Calculated properties

Calculations on the reaction O-Hf(OEt)3* → O-HfH(OEt)2* + MeCH=O (β-hydride elimination; following O-H* + Hf(OEt)4 → O-Hf(OEt)3* + EtOH; the grafted Hf is bonded to one O and one OH of the surface) on low-cristobalite SiO2(101) with 4.9 single silanol groups per square nanometre (lateral cell area of 1.63 nm²) with r2SCAN+rVV10 (remark: not checked against measurements) yield a ΔE to the non-interacting products (reaction energy) of 2.88 eV, an energy change of reaction up to the adsorbed products of 1.93 eV and a product desorption energy of 0.95 eV.

Calculations on RuH2(PF3)3(ads) → RuH2(PF3)2(ads) + PF3(ads) on Ru(0001) with r2SCAN+rVV10//rev-vdW-DF2 (remark: this method puts whole depositions too far uphill; a ligand is bound by another atom than usual) yield a reaction energy at infinite separation of the adsorbed species of -0.46 eV.

Calculations on the reaction Ta(HN(CH3)2)(N(CH3)2)(NH2)* → Ta(N(CH3)2)(NH2)* + HN(CH3)2* on N-terminated ε-TaN(10-11) with RPBE//rev-vdW-DF2 (remark: this method puts whole depositions too far uphill) yield a reaction energy at infinite separation of the adsorbed species of -0.75 eV.

With r2SCAN+rVV10//rev-vdW-DF2, we obtain for *Ru(C2H5)Cl(CO)3 → *Ru(C2H4)Cl(CO)3 + *H on RuAl(100) (Al-terminated) (remark: this method puts whole depositions too far uphill) a reaction energy at infinite separation of the adsorbed species of 0.58 eV.

Calculations on cyclo[CH(SiI3)CHCHCHCH](ads) → cyclo[CH(SiI2)CHCHCHCH](ads) + I(ads) over Si-terminated CoSi2 (111) with rev-vdW-DF2 (remark: not checked against measurements) yield a reaction energy at infinite separation of the adsorbed species of -1.19 eV.

With rev-vdW-DF2//r2SCAN+rVV10, we obtain for the reaction Mo(CO)6 → Mo(CO)5* + CO* at a full inhibitor layer of N,N-dimethylaniline (bound by PhNMe2 → C8H10N* + ½ H2; 2.0 per nm²), less one molecule per cell, on bare tungsten(110) (slab cell with a surface area of 1.48 nm²) (remark: not checked against measurements; other bonds change too) an energy of the adsorbed products relative to the separated reactants of -4.79 eV.

Calculations on the reaction CH2* → CH* + H* on Co(0001) with rev-vdW-DF2 (remark: not checked against measurements) yield a reaction energy at infinite separation of the adsorbed species of -0.38 eV.

With rev-vdW-DF2//r2SCAN+rVV10, we obtain for the reaction SiH2Cl2(g) → SiHCl2* + H* (dissociative adsorption) at facing atoms of two dimer rows (bare Si and bare Si) on clean silicon (001) surface with a 2×1 reconstruction (lateral cell area of 2.36 nm²) (remark: not checked against measurements; a state with two lone dangling bonds may have a lower, spin-polarized form) a product energy referenced to the separated reactants of -1.78 eV.

Calculations on the reaction O-H* + Mo(PhEt)2 → O-Mo(PhEt)(PhEt·H)* (Mo(PhEt)2 = bis(ethylbenzene)molybdenum) at a full inhibitor layer of acetylacetone (enol) (bound by Hacac + OH* → C5H7O2* + H2O; 3.6 per nm²) on amorphous Al2O3 with 7.2 OH per nm² (1.11 nm² cell) with rev-vdW-DF2//r2SCAN+rVV10 (remark: not checked against measurements; one patch of a glass that a learned potential made; the slab has a lower form) yield an energy of the adsorbed products relative to the separated reactants of 2.59 eV.

With r2SCAN+rVV10//rev-vdW-DF2, we obtain for the elementary step CH2CH* → CH2C* + H* at the N/Ti-terminated (100) surface of TiN (remark: not checked against measurements) a reaction energy at infinite separation of the adsorbed species of 0.81 eV.

Calculations on the reaction Hf(NEtMe)4 → Hf(NEtMe)3* + NEtMe* (Hf(NEtMe)4 = tetrakis(ethylmethylamido)hafnium) on bare Cu(100) (1.01 nm² cell) with r2SCAN+rVV10 (remark: not checked against measurements) yield a ΔE, separated reactants → adsorbed products, annealed surface of -2.49 eV.

Calculations on the reaction SiH3OC(CH3)(CHC(CH3)(O))* → acac* + SiH3* on Ru/Si-terminated CsCl-type RuSi(110) (acac: acetylacetonate) with rev-vdW-DF2 (remark: not checked against measurements; a lower, chelated state may have been missed) yield a reaction energy at infinite separation of the adsorbed species of 0.25 eV.

Calculations on the reaction N-H* + SiCl4 → N-SiCl3* + HCl on amorphous Si3N4 with 4.3×10¹⁴ cm⁻² NH2 and 4.3×10¹⁴ cm⁻² NH (slab cell with a surface area of 1.16 nm²) with r2SCAN+rVV10 (remark: not checked against measurements; its edge-sharing tetrahedra may be unusually reactive; one patch of a glass that a learned potential made; the adsorbed by-product has given its proton to another atom; the slab has a lower form) yield an energy of the adsorbed products relative to the separated reactants of -1.86 eV and a by-product desorption energy of 1.33 eV.

Calculations on the reaction Hf-O + H2 → Hf-H + H-O of one molecule with one Hf-O bond in amorphous HfSiO4 (at one 2.06 Å bond picked as typical, with the attacked Hf bonded to 6 O, and the leaving O to 3 Hf at angles of 111° and 115° to the bond) with r2SCAN on r2SCAN+rVV10 geometries (remark: the same calculation in r2SCAN+rVV10 missed its lab check on reaction energies; a learned potential made the glass; other bonds change too; the search is unsure in glasses with a metal; the attacked bond doesn't fully break) yield a reaction energy relative to the gas-phase molecule and the pristine glass (negative = exothermic) of 1.35 eV.

With r2SCAN+rVV10//rev-vdW-DF2, we obtain for the conversion of adsorbed MoO2Br2 and adsorbed zinc into adsorbed MoO2Br and adsorbed ZnBr on Mo(110) (remark: this method puts whole depositions too far uphill) a reaction energy at infinite separation of the adsorbed species of 0.40 eV.

With r2SCAN+rVV10//rev-vdW-DF2, we obtain for the reaction OSiO* → SiO* + O* on Co/Si-terminated CoSi(100) (remark: not checked against measurements; the slab's lower magnetic state isn't used) a reaction energy at infinite separation of the adsorbed species of 0.63 eV.

Calculations on the reaction Ni(tmeda)Cl* → NiCl* + tmeda* on Si-terminated NiSi2(111) (tmeda: tetramethylethylenediamine) with RPBE//rev-vdW-DF2 (remark: this method puts whole depositions too far uphill) yield a reaction energy at infinite separation of the adsorbed species of -0.04 eV.

With optB88-vdW//rev-vdW-DF2, we obtain for the elementary step CH3NH* + * → CH3N* + H* on Ir(111) (remark: not checked against measurements) a reaction energy at infinite separation of the adsorbed species of -0.43 eV.

Calculations on the reaction O-H* + Ru(EtCp)2 → O-Ru(EtCp)* + EtCpH (Ru(EtCp)2 = bis(ethylcyclopentadienyl)ruthenium) at a full inhibitor layer of 3-hexyne (bound by hexyne + H* → C6H11*; 2.5 per nm²), less one molecule per cell, on amorphous HfO2 with 6.7 OH per nm² (1.19 nm² cell) with r2SCAN+rVV10 (remark: not checked against measurements; one patch of a glass that a learned potential made) yield an energy of the adsorbed products relative to the separated reactants of 1.34 eV and an energy of the separated products relative to the separated reactants of 1.94 eV.

Calculations on AlH3* + ScCl3* → AlH3Cl* + ScCl2* on Al3Sc(111) (Al/Sc termination) with r2SCAN+rVV10//rev-vdW-DF2 (remark: this method puts whole depositions too far uphill) yield a reaction energy at infinite separation of the adsorbed species of 1.12 eV.

Calculations on the surface reaction B2_ads → 2 B_ads at the Ni/Si-terminated (111) surface of NiSi with RPBE//rev-vdW-DF2 (remark: not checked against measurements) yield a reaction energy at infinite separation of the adsorbed species of -0.70 eV.

Calculations on CH3CH2CH2* → CH3CH2CH* + H* on the Mo/N-terminated β-Mo2N(001) surface with rev-vdW-DF2 (remark: not checked against measurements) yield a reaction energy at infinite separation of the adsorbed species of -0.20 eV.

Calculations on the reaction CCHC(CHC)CHC* → CCHCCHC* + CHC* on Ni(111) with r2SCAN+rVV10//rev-vdW-DF2 (remark: not checked against measurements) yield a reaction energy at infinite separation of the adsorbed species of 0.22 eV.

Calculations on surface decomposition of SiCl3F* to SiCl3* + F* on the Si termination of TiSi2(111) in the C54 phase with optB88-vdW//rev-vdW-DF2 (remark: not checked against measurements) yield a reaction energy at infinite separation of the adsorbed species of -0.32 eV.

Calculations on the reaction In-O + H2O → In-OH + H-O of one molecule with one In-O bond in amorphous-phase InGaZnO4 (one 2.13 Å bond, chosen for its low-lying saddle point, between the attacked In (bonded to 5 O) and the leaving O (bonded to 1 Ga and 2 In, at 94° and 120° to the bond)) with PBE0-D3(BJ) on r2SCAN+rVV10 geometries (remark: the same calculation in r2SCAN+rVV10 missed its lab check on reaction energies; a learned potential made the glass; other bonds change too; the search is unsure in glasses with a metal; the attacked bond doesn't fully break) yield a reaction energy relative to the gas-phase molecule and the pristine glass (negative = exothermic) of -0.02 eV.

Calculations on the reaction SiBrCl* → SiCl* + Br* on Si-terminated hexagonal MoSi2(10-11) with RPBE//rev-vdW-DF2 (remark: not checked against measurements; the surface itself rearranges) yield a reaction energy at infinite separation of the adsorbed species of -0.45 eV.

With r2SCAN+rVV10, we obtain for the reaction Si-F + NH3 → Si-NH2 + HF of one molecule with one Si-F bond in fluorinated silicate glass (SiOF) containing 7 at.% F (Si36F8O68 cell) (one bond (1.58 Å) selected as representative, nearest neighbors of the attacked Si: F 1.58 Å, O 1.61 Å, O 1.61 Å, O 1.61 Å, leaving F bonded to 1 Si) (remark: this method missed its lab check on reaction energies; the glass is a bond-switching model) a reaction energy E_rxn (w.r.t. the isolated molecule and bare glass, by-product outgassed, negative if downhill) of 0.77 eV.

With r2SCAN+rVV10//rev-vdW-DF2, we obtain for the reaction Rh(CH2CHCHCH2)(Cp)* → Rh(CH2CHCCH2)(Cp)* + H* on Rh(111) (remark: this method puts whole depositions too far uphill; the slab's lower magnetic state isn't used) a reaction energy at infinite separation of the adsorbed species of -0.63 eV.

Calculations on the reaction RuO4 → RuO3(H)* + O(H)* (in which its Ru-O bond parts, with what it took from the surface in brackets) on 4H-SiC(0001), with one H on each top Si atom (0.98 nm² cell) with rev-vdW-DF2//r2SCAN+rVV10 (remark: not checked against measurements; a structure isn't fully relaxed; on the hexagonally stacked one of this polytype's two terraces) yield an energy of the adsorbed products relative to the separated reactants of -4.13 eV.

Calculations on the bond scission of adsorbed AlH(CH3)F that gives AlHF* and CH3* on the Al-terminated (110) surface of Al3Ta with optB88-vdW//rev-vdW-DF2 (remark: this method puts whole depositions too far uphill) yield a reaction energy at infinite separation of the adsorbed species of 0.75 eV.

Calculations on CH3N(CH3)CH2CH(CH2)O_ads → CH3N(CH3)CH2CHCH2_ads + O_ads on aluminum-terminated theta-phase CuAl2(001) with r2SCAN+rVV10//rev-vdW-DF2 (remark: not checked against measurements; the surface itself rearranges) yield a reaction energy at infinite separation of the adsorbed species of -1.03 eV.